First-principles data

Task: estimate the ωB97X-D3(BJ) result for gaseous RhCp2⁻ (triplet, anion of: bis(cyclopentadienyl)rhodium).
Answer: Hirshfeld partial charge on rhodium 0.26 e, net charge on each Cp ligand from Hirshfeld population analysis -0.63 e, Hirshfeld spin on Rh 1.46 and Hirshfeld spin population on each cyclopentadienyl ligand 0.27

Task: estimate the ωB97X-D3(BJ) result for gaseous RhF6⁺ (singlet, in loosely held pieces, cation of: rhodium hexafluoride).
Answer: Hirshfeld partial charge on rhodium 1.08 e, least positive Hirshfeld partial charge among the fluorine atoms -0.11 e and most positive Hirshfeld charge on a single F atom 0.12 e

Q: What does ωB97X-D3(BJ) give for gaseous Rh(EtCp)(C2H4)⁺ (doublet, cation of: (ethylcyclopentadienyl)(ethylene)rhodium)?
A: The Hirshfeld partial charge on rhodium is 0.48 e, the Hirshfeld group charge of the ethyl-substituted Cp ligand is 0.39 e, the Hirshfeld charge on the C2H4 ligand is 0.14 e, the Hirshfeld spin on Rh is 0.63, the Hirshfeld spin population on the ethylcyclopentadienyl ligand is 0.25 and the Hirshfeld spin population on the ethylene ligand is 0.11.

Task: estimate the ωB97X-D3(BJ) result for gaseous Rh(CO)(N2)⁻ (singlet, anion of: carbonyl(dinitrogen)rhodium).
Answer: Hirshfeld partial charge on rhodium -0.32 e, CO ligand charge (Hirshfeld) -0.42 e and Hirshfeld charge on the dinitrogen ligand -0.26 e

Q: What does ωB97X-D3(BJ) give for gaseous RhCp(C2H4)(CO) (name: carbonyl(cyclopentadienyl)(ethylene)rhodium)?
A: The Hirshfeld partial charge on rhodium is 0.29 e, the Hirshfeld charge on the Cp ligand is -0.10 e, the Hirshfeld charge on the C2H4 ligand is -0.12 e and the CO ligand charge (Hirshfeld) is -0.08 e.

Task: estimate the ωB97X-D3(BJ) result for gaseous Rh(CO)3⁻ (singlet, anion of: tricarbonylrhodium).
Answer: Hirshfeld partial charge on rhodium -0.09 e and Hirshfeld partial charge on each coordinated CO -0.30 e

Q: What does ωB97X-D3(BJ) give for gaseous RhCp(C2H4)2⁺ (doublet, cation of: (cyclopentadienyl)bis(ethylene)rhodium)?
A: The Hirshfeld partial charge on rhodium is 0.43 e, the Hirshfeld charge on the Cp ligand is 0.27 e, the least positive Hirshfeld charge on one ethylene ligand is 0.14 e, the most positive Hirshfeld charge on one ethylene ligand is 0.16 e, the Hirshfeld spin on Rh is 0.56 and the sum of Hirshfeld atomic spin populations over the Cp ligand is 0.27.

Task: estimate the ωB97X-D3(BJ) result for gaseous Rh(allyl)(CO)3 (name: (allyl)tricarbonylrhodium).
Answer: Hirshfeld partial charge on rhodium 0.23 e, net Hirshfeld charge on the allyl ligand -0.10 e, minimum Hirshfeld fragment charge of one carbonyl ligand -0.05 e and most positive Hirshfeld charge on a single CO ligand -0.03 e

Task: estimate the ωB97X-D3(BJ) result for gaseous RhCl⁺ (quartet, cation of: rhodium monochloride).
Answer: Hirshfeld partial charge on rhodium 0.94 e, Hirshfeld partial charge on chlorine 0.06 e, Hirshfeld spin on Rh 2.41 and Hirshfeld spin on Cl 0.59

Task: estimate the ωB97X-D3(BJ) result for gaseous Rh(MeCp)(C4H6) (name: (butadiene)(methylcyclopentadienyl)rhodium).
Answer: Hirshfeld partial charge on rhodium 0.34 e, Hirshfeld charge on the MeCp ligand -0.12 e and Hirshfeld charge on the butadiene ligand -0.21 e

Task: estimate the ωB97X-D3(BJ) result for gaseous Rh(CO)2(NO)⁺ (doublet, cation of: dicarbonyl(nitrosyl)rhodium).
Answer: Hirshfeld partial charge on rhodium 0.44 e, minimum Hirshfeld fragment charge of one carbonyl ligand 0.14 e, most positive Hirshfeld charge on a single CO ligand 0.19 e, Hirshfeld charge on the nitrosyl ligand 0.23 e, Hirshfeld spin on Rh 0.15 and lowest Hirshfeld ligand spin population ρs(CO) 0.02

Q: What does ωB97X-D3(BJ) give for gaseous RhFCl (name: chlorofluororhodium)?
A: The Hirshfeld partial charge on rhodium is 0.55 e, the Hirshfeld partial charge on fluorine is -0.31 e, the Hirshfeld partial charge on chlorine is -0.24 e, the Hirshfeld spin on Rh is 2.43, the Hirshfeld spin on F is 0.26 and the Hirshfeld spin on Cl is 0.31.